* Zr + Lu system (two neutral atoms in free space), lowest electronic state found, relative to the separated-atom limit: scalar-relativistic CCSD(T) (remark: not checked against measurements) E_int at R = 1.8 Å 4.943 eV, E_int at R = 2.4 Å -1.023 eV
* Ni + W system (two neutral atoms in free space), lowest electronic state found, relative to the separated-atom limit: scalar-relativistic Hartree-Fock (remark: not checked against measurements; lacks spin-orbit coupling, which matters here) E_int at R = 1.6 Å 12.66 eV, E_int at R = 1.8 Å 6.669 eV, E_int at R = 2 Å 3.296 eV
* Zn + Ba system (two neutral atoms in free space), lowest electronic state found, relative to the separated-atom limit: scalar-relativistic ωB97M-V (remark: not checked against measurements) E_int at R = 2.2 Å 3.301 eV, E_int at R = 2.4 Å 2.157 eV, E_int at R = 2.6 Å 1.367 eV, E_int at R = 2.8 Å 0.958 eV, E_int at R = 3 Å 0.545 eV, E_int at R = 3.25 Å 0.229 eV
* Sn + Hf system (two neutral atoms in free space), lowest electronic state found, relative to the separated-atom limit: scalar-relativistic LDA (remark: not checked against measurements; lacks spin-orbit coupling, which matters here) E_int at R = 1.1 Å 173.3 eV, E_int at R = 1.2 Å 113.7 eV, E_int at R = 1.3 Å 74.73 eV, E_int at R = 1.4 Å 48.88 eV, E_int at R = 1.5 Å 31.55 eV, E_int at R = 1.6 Å 19.88 eV